{"compound": "Lu1 Nb1 Se4", "space_group": "C2/c", "system": "-0.5% equibiaxial strain in (001)", "method": "PET-OMat-S (machine-learned potential)", "elastic strain energy [meV atom⁻¹]": 0.275, "average in-plane normal stress (+ tensile, − compressive) [GPa]": -0.356}
{"compound": "Ca1 Cu3 Pd1 Zn2", "space_group": "Fmm2", "system": "-0.8% equibiaxial strain in (001)", "method": "GGA-PBEsol", "elastic strain energy [meV atom⁻¹]": 1.196, "average in-plane normal stress (+ tensile, − compressive) [GPa]": -1.553}
{"compound": "Li2NiBr5", "space_group": "Cm", "system": "+0.8% biaxial strain in the (010) plane", "method": "PET-OMat-S (machine-learned potential)", "elastic strain energy [meV atom⁻¹]": 0.197, "average in-plane normal stress (+ tensile, − compressive) [GPa]": 0.139}
{"compound": "indium germanate", "space_group": "Fd3̄m", "system": "+0.75% equibiaxial strain in (111)", "method": "PET-OMAD-S (machine-learned potential)", "elastic strain energy [meV atom⁻¹]": 0.994, "average in-plane normal stress (+ tensile, − compressive) [GPa]": 1.992}